According to the study of adsorption in HSE06 (starting from r²SCAN's structures), the Ruddlesden-Popper strontium orthotitanate (001) surface has a ΔE_F* (HSE06) of 0.85 eV.
At the DFT (r2SCAN) level, the rhombohedral Th2BiP (10-14) surface (R-3m) shows a surface energy of 0.80 J m⁻².
At the DFT (r2SCAN) level, the C15 YIr2 (110) surface (Fd-3m) shows a surface energy of 2.18 J m⁻².
At the DFT (r2SCAN) level, triclinic La2Si3 (P-1) shows a magnetic moment per atom of 0.00 μB/atom.
At the RPBE level, Hf3IrCu2 (P-3m1) shows an E_ads of CO (RPBE) of -1.80 eV, a DFT-RPBE adsorption energy E_ads of C of 0.90 eV and a C adsorption energy minus CO adsorption energy (RPBE) of 2.69 eV.
According to r²SCAN+rVV10, SnTaS2 (P63/mmc) has an elastic shear modulus of 33 GPa and a Young's modulus of 87 GPa.
According to r²SCAN+rVV10, LaGeSb (Cmcm) has a B_0 of 69 GPa.
According to DFT (r2SCAN), the (100) surface of Cu2TiAl (Fm-3m) has a surface energy of 2.14 J m⁻².
At the DFT (r2SCAN) level, interstitial B in CoCN2 (P63/mmc) (remark: with the framework broken) shows a binding energy E_b of one inserted B atom of -1.62 eV.
According to r²SCAN+rVV10, the monoclinic Sn2Te5 (100) surface (C2/m) has a semi-local DFT electron affinity (EA) of 4.31 eV and a semilocal ionization energy of 4.49 eV.
At the DFT (r2SCAN) level, cubic barium iron niobate (Fm-3m) shows a largest atom-resolved magnetic moment of 3.95 Bohr magnetons, a μ_0M of 0.00 T and an E(lowest non-FM order) − E(FM) of -32 meV per magnetic atom.
At the DFT (r2SCAN) level, tetragonal Fe8Ir (I4/mmm) shows an elongation of the Wulff shape of 1, a degree of flatness of the equilibrium particle shape of 1, a Wulff-averaged surface energy of 2.58 J m⁻², a nanoparticle formation energy (size 5 nm) of 0.163 eV per atom and an ECS sphericity of 0.97.
According to r²SCAN+D4, AgRhS2 (R3m) has a magnetic moment per atom of 0.00 μB/atom.
At the DFT (r2SCAN) level, trigonal Y2N (P-3m1) shows a calculated band gap E_g of 0.00 eV.
According to hybrid DFT (HSE06), pyrite-type PtP2 (Pa-3) has a valence band complexity factor N_v*K* from HSE06 of 13.9, a HSE06 hole effective mass along the lightest direction of 0.23 m_0, a HSE06-calculated hole mass m_h along the highest-mass direction of 0.23 m_0, a HSE06 minimum direct VB1–VB2 splitting near the VBM of 0.55 eV, an assured HSE06 complexity factor for holes of 13.9 and an assured HSE06 hole DOS effective mass of 1.31 m_0.
At the hybrid DFT (HSE06) level, RbPbBr3 (Cmcm) shows a calculated direct gap E_g^dir of 3.64 eV.
According to DFT (r2SCAN), the cubic Ru16AgSi15 (110) surface (Fm-3m) has a surface energy of 1.78 J m⁻².
At the r²SCAN+rVV10 level, triclinic Hg2UO4 (P-1) (treated as non-magnetic) shows a ΔH_f of -1.98 eV per atom.
According to G0W0@r²SCAN, with the vacuum from r²SCAN, the (100) surface of AlN (Fm-3m) has a G0W0 electron affinity of the most stable surface of -0.87 eV and an IP (G0W0, most stable surface) of 6.02 eV. In experiments on AlN (P63mc), the ionisation energy is 9.5 eV (air-exposed epitaxial film, unchanged after sputter and anneal, synchrotron ARUPS). In experiments on AlN (phase not stated), the electron affinity is 1.9 eV (clean surface, approximate).
According to DFT (r2SCAN), cubic barium zirconate has a crystal density of 6.18 g cm⁻³ and an atomisation energy per atom of 6.85 eV per atom. In the lab, it shows a density of 6.26 g/cm³ (cubic, theoretical density).
At the r²SCAN+rVV10 level, orthorhombic Cu2GeTeSe2 (Imm2) shows an average volume per atom of 22.8 Å^3/atom.
According to DFT (r2SCAN), the tetragonal Co6AlSi (112) surface (P4/mmm) has a surface energy of 2.14 J m⁻².
At the DFT (r2SCAN) level, monoclinic AgAu4Sn (C2/m) shows a crystal density of 15.28 g cm⁻³, a formation energy ΔE_cp relative to the most competing phases of 53 meV per atom, an atomisation energy per atom of 3.33 eV per atom and a N(E_F) of 0.25 per eV per atom.
At the HSE06+D3 level, orthorhombic ScInTe3 (Cmc21) shows a magnetic moment per atom of 0.00 μB/atom.
At the r²SCAN+rVV10 level, CuPdS2 (Pmna) shows an average volume per atom of 18.1 Å^3/atom.
At the r²SCAN, against HSE06's band edges level, interstitial Ni in Zn3Mo2O9 (P21/m) shows a donor ionization energy of 1.15 eV, a defect acceptor level above the valence band edge of 4.02 eV and a depth of the deepest CTL from the closest band edge of 1.89 eV.
According to DFT (r2SCAN), the monoclinic TiGeSi (010) surface (C2/c) has a surface energy of 1.43 J m⁻².
According to DFT (r2SCAN), rhombohedral PrAuGa2 (R-3m) (remark: 4f moments left out) has a magnetic moment per atom of 0.00 μB/atom.
At the HSE06+D3 level, rhombohedral DyBiTe3 (R3m) shows a crystal density of 7.85 g cm⁻³ and a formation energy ΔE_cp relative to the most competing phases of 46 meV per atom.
According to r²SCAN+D4, the monoclinic ZrNb2Te6 (20-1) surface (C2/m) has a workfunction of 4.87 eV.
At the DFT (r2SCAN) level, V_N^0 in hexagonal Ti4SiN3 (P63/mmc) (N-rich conditions) shows a defect formation energy of 2.99 eV.
At the DFT (r2SCAN) level, He_i in zircon-type yttrium arsenate (remark: in a cell of 12 atoms) shows a binding energy E_b of one inserted He atom of -1.04 eV and a lattice volume expansion due to a single helium interstitial of 2.8 Å³.